DFT results

reaction Mo(N(CH3)2)2N* → Mo(N(CH3)2)2* + N* on Mo/N-terminated β-Mo2N(001) | rev-vdW-DF2 | breaking Mo-N bond distance at the TS 3.35 angstrom | ν_imag of the transition state (magnitude, slab frozen) 79 1/cm | transition-state net Bader charge of the adsorbate -1.25 e | ZPE correction to the forward barrier -0.04 eV